DFT results

Ge2Sc2Te5 (P-3m1), under biaxial strain of +1.2% in the (0001) plane by rVV10 -> theoretical minimum direct band gap 0.812 eV
lanthanum yttrium aluminum oxide La2YAlO6 (R-3) by SevenNet-0+D3(BJ) (machine-learned potential) -> Hill-averaged shear modulus GH 49.12 GPa, Hill Young's modulus EH 132.0 GPa, elastic stiffness c11 248.8 GPa, elastic stiffness c12 116.2 GPa, elastic stiffness c13 81.36 GPa, elastic stiffness c33 222.7 GPa
AsBNP (P3m1) by LDA -> theoretical energy band gap 0.00 eV
chromium niobium tungsten nitride Cr3Nb2WN6 (Cmmm) by PBE (remark: doubtful: it includes the strain energy of another functional's geometry) -> formation energy -0.52 eV/atom